DFT results

orthorhombic Y$_3$SbO$_7$ in Cmcm
functional: HSE06
calculated smallest direct gap: 5.13 eV

monoclinic AgGaTeSe in Cc, $\mathrm{v_{Ag}}$ (q = 0) defect, Ag-rich
functional: r2SCAN+rVV10
energy of formation: 0.42 eV